Computed values

Within RPBE//rev-vdW-DF2, adsorbed RuO4 on Ru(0001) with preadsorbed NH at 7.9 per nm² (1.02 nm² surface supercell) (remark: the same calculation in rev-vdW-DF2 missed its lab check on clean surfaces; the layer rearranges into a higher form than its reference, and a lower one may exist; an adsorbed state may be short-lived) is found to have a chemisorption or physisorption energy (negative if bound) of -1.08 eV.
Within r2SCAN+rVV10, atomic Cl adsorbed on hydroxylated α-Al2O3(1-102), with 4.1 terminal OH and 4.1 bridging OH per nm² (coverage 0.82 per nm²) (remark: not checked against measurements) is found to have an E_slab+ads − E_slab − E_ads,free of -1.43 eV and a ΔE_ads relative to ½ Cl2(g) of -0.12 eV.
Within rev-vdW-DF2//r2SCAN+rVV10, HCl adsorbed on amorphous Si3N4 (F: 4.3 nm⁻², NH: 4.3 nm⁻²) (not dissociated, surface concentration 0.86E14 cm-2) (remark: not checked against measurements; one small patch, and a learned potential made the glass; the surface is metastable, as it has a lower form) is found to have an E_slab+ads − E_slab − E_ads,free of -0.45 eV.
Within HSE06-D3//r2SCAN+rVV10, Hf(NEtMe)4 adsorbed on α-quartz SiO2(0001) with 9.7 geminal silanols per nm² (not dissociated, surface concentration 0.70E14 cm-2) (remark: the same calculation in r2SCAN+rVV10 missed its lab check; at best metastable, as a reacted form is lower in r2SCAN+rVV10) is found to have an E_slab+ads − E_slab − E_ads,free of -0.80 eV.
RuCp2 adsorbed on bare Ge(100), with buckled dimers (p(2×2)) (not dissociated, surface concentration 0.78E14 cm-2) was studied in ωB97M-V//r2SCAN+rVV10 (remark: the same calculation in r2SCAN+rVV10 missed its lab check; partly dissociated, with a bond stretched by over 18%), where its E_slab+ads − E_slab − E_ads,free equals -1.20 eV.
Within r2SCAN+rVV10, CH4 adsorbed on hydroxylated anatase TiO2(001), with 4.7 terminal OH per nm² (coverage 0.78 per nm², intact) (remark: not checked against measurements; the real surface's reconstruction is left out) is found to have an E_slab+ads − E_slab − E_ads,free of -0.19 eV.
Al(CH3)3 on RuAl(100) with Al termination and an Ru precoverage of 22.3 per nm² (1.07 nm² surface supercell) was studied in optB88-vdW//rev-vdW-DF2 (remark: the same calculation in rev-vdW-DF2 missed its lab check on clean surfaces; the program warned about an electronic state; an adsorbed state may be short-lived; it may split as it lands; the layer is metastable), where its chemisorption or physisorption energy (negative if bound) equals -3.47 eV and its change in adsorbate binding energy from the clean surface (positive = weakened, negative = strengthened) equals -2.00 eV.
Within RPBE-D3//r2SCAN+rVV10, EtCOOH adsorbed on amorphous Si2N2O with 1.7 NH2, 3.4 OH and 3.4 NH per nm² (not dissociated, surface concentration 0.85E14 cm-2) (remark: not checked against measurements; one small patch, and a learned potential made the glass; the surface is metastable, as it has a lower form) is found to have an E_slab+ads − E_slab − E_ads,free of -0.87 eV.
Within vdW-DF2, SbEt3 adsorbed on bare Cu(111) (coverage 0.67 per nm², intact) (remark: the same calculation in r2SCAN+rVV10 missed its lab check) is found to have an E_slab+ads − E_slab − E_ads,free of -0.95 eV.
Within RPA+rSE@PBEsol//r2SCAN+rVV10, SiH4 on hydroxylated wz-ZnO(10-10) (3.0 terminal OH, 3.0 bridging OH, 3.0 H2O per nm²) (not dissociated, surface concentration 0.75E14 cm-2) (remark: not checked against measurements) is found to have an E_slab+ads − E_slab − E_ads,free of -0.28 eV.
Within r2SCAN+rVV10//rev-vdW-DF2, cyclo[CH(SiI3)CHCHCHCH] adsorbate on the Si-terminated (10-12) surface of TaSi2 (remark: the same calculation in rev-vdW-DF2 missed its lab check) is found to have a chemisorption or physisorption energy (negative if bound) of -1.66 eV and a reaction energy of formation from gaseous HI, SiH4, CH4 and H2 of 2.83 eV.
Within optB88-vdW//rev-vdW-DF2, F* on Si-terminated tetragonal MoSi2(112) with additional Si preadsorbed at a coverage of 16.9 nm⁻² (1.24 nm² surface supercell) (remark: the same calculation in rev-vdW-DF2 missed its lab check on clean surfaces; the surface itself rearranges; the layer rearranges into a lower form than its reference; the layer has a lower arrangement that the search missed) is found to have a chemisorption or physisorption energy (negative if bound) of -5.69 eV and a change in adsorbate binding energy from the clean surface (positive = weakened, negative = strengthened) of -0.09 eV.
SiH3(NMe2) adsorbed on bare cubic TaN(100), distorted (not dissociated, surface concentration 0.65E14 cm-2) was studied in RPA@PBEsol//r2SCAN+rVV10 (remark: not checked against measurements; the thin slab distorts; the surface is metastable, as it has a lower form), where its E_slab+ads − E_slab − E_ads,free equals -1.94 eV.
SiHMe3 adsorbed on Si(100)-(2×1), with one H on each dimer atom (not dissociated, surface concentration 0.85E14 cm-2) was studied in rev-vdW-DF2//r2SCAN+rVV10 (remark: not checked against measurements), where its E_slab+ads − E_slab − E_ads,free equals -0.32 eV.
Within rev-vdW-DF2, MoF3 adsorbed on Si-terminated Mo5Si3(110) (remark: this method missed its lab check) is found to have a chemisorption or physisorption energy (negative if bound) of -3.40 eV and a ΔEf (vs. Mo(s), HF(g), H2(g)) of -1.89 eV.
Within HSE06-D3//r2SCAN+rVV10, Si(OEt)4 adsorbed on amorphous HfO2 with 6.7 OH per nm² (not dissociated, surface concentration 0.84E14 cm-2) (remark: not checked against measurements; one small patch, and a learned potential made the glass; a bond of the surface opens) is found to have an E_slab+ads − E_slab − E_ads,free of -1.87 eV.
AlN(0001) with NH2 on three of every four top Al atoms and NH3 on the fourth, with adsorbed ZrCl4 (not dissociated, surface concentration 1.00E14 cm-2) was studied in rev-vdW-DF2//r2SCAN+rVV10 (remark: not checked against measurements; the slab has an unscreened polarization field), where its E_slab+ads − E_slab − E_ads,free equals -1.38 eV.
Within r2SCAN+rVV10//rev-vdW-DF2, N2 on the (110) surface of molybdenum precovered with 16.9 silicon atoms per nm² (1.12 nm² surface supercell) (remark: the same calculation in rev-vdW-DF2 missed its lab check on clean surfaces) is found to have a chemisorption or physisorption energy (negative if bound) of -0.13 eV.
Within r2SCAN+rVV10, TiBr4 adsorbed on bare monoclinic ZrO2(-111) (coverage 0.75 per nm², intact) (remark: not checked against measurements) is found to have an E_slab+ads − E_slab − E_ads,free of -3.13 eV.
Within RPBE//rev-vdW-DF2, HF on Co(0001) (remark: the same calculation in rev-vdW-DF2 missed its lab check) is found to have a chemisorption or physisorption energy (negative if bound) of -0.05 eV.
HfCl4 on the clean bixbyite In2O3(111) surface (not dissociated, surface concentration 0.56E14 cm-2) was studied in RPA@PBEsol//r2SCAN+rVV10 (remark: not checked against measurements; partly dissociated, with a bond stretched by over 18%; at best metastable, as a reacted form is lower in r2SCAN+rVV10), where its E_slab+ads − E_slab − E_ads,free equals -2.58 eV.
Within vdW-DF2, NH2 on unpassivated, bare Al(111) (not dissociated, surface concentration 0.91E14 cm-2) (remark: the same calculation in r2SCAN+rVV10 missed its lab check) is found to have an E_slab+ads − E_slab − E_ads,free of -2.84 eV.